HSE12s run on Sr2InSn (Fm-3m), neutral In-on-Sn antisite, 32-atom cell finished: density of states within about 0.4 eV of the Fermi level = 0.515 states/eV per atom
r²SCAN+rVV10 run on HfZr₃VN₅ (I4mm), neutral N vacancy (Vac_N) (next to 4 V and 2 Zr), 50 atoms per supercell (remark: not the ground state) finished: density of states within about 0.4 eV of the Fermi level = 0.317 states/eV per atom, spin polarisation near the Fermi level = 1.43 %, net spin moment of the cell = 9.58 μB, largest spin moment on one atom = 1.965 μB
DFT-PBEsol run on silver tetraiodozincate (Pmn2₁), substitutional Ga impurity at the Zn site (Ga_Zn), 1 of 4 replaced finished: substitution energy = 1.09 eV
r²SCAN+rVV10 run on Ba₂WO₅ (Pnma), substitutional Ca impurity at the W site (Ca_W), 1 of 4 replaced finished: net spin moment of the cell = 2 μB, largest spin moment on one atom = 0.607 μB
DFT-PBEsol run on HgAs₂ (P-3m1), (11-20) surface plane, film thickness 7.4 Å finished: mean distance to the nearest neighbour = 2.588 Å, distance between the film's outermost nuclei = 6.447 Å, shortest distance between two atoms = 2.459 Å
PET-OMat-S (machine-learned potential) run on ZrMn6AlIn4Sn (P-6m2) finished: formation energy = -0.01 eV per atom
DFT-HSE06 run on Ca₂PtSi (P2₁/m) finished: density of states within about 0.4 eV of the Fermi level = 0.363 states/eV per atom
rMS-RPBEl run on vacancy-ordered double perovskite Cs2HfBr6 (Fm-3m), (111) surface, 12.4 Å film (remark: doubtful: it includes the strain energy of another functional's geometry) finished: surface energy = 0.01 J/m²
PET-MAD-S 1.6 (machine-learned potential) run on gallium antimonide (R-3m) finished: volume = 29.1 Å³ per atom
r²SCAN+rVV10 run on rhombohedral beta-CuCNS, substitutional Sn impurity at the Cu site (Sn_Cu), 1 of 8 replaced finished: net spin moment of the cell = 1 μB
TM run on Ti₂Ru₃Ga (P-3m1), substitutional Ge impurity at the Ga site (Ge_Ga), 1 of 6 replaced finished: density of states within about 0.4 eV of the Fermi level = 0.523 states/eV per atom
DFT-PBEsol run on Fe₂PtNi (R-3m), (11-20) surface plane, film thickness 3.9 Å finished: density of states within about 0.2 eV of the Fermi level = 1.137 states/eV per atom, spin polarisation near the Fermi level = -60.71 %, largest spin moment on one atom = 2.964 μB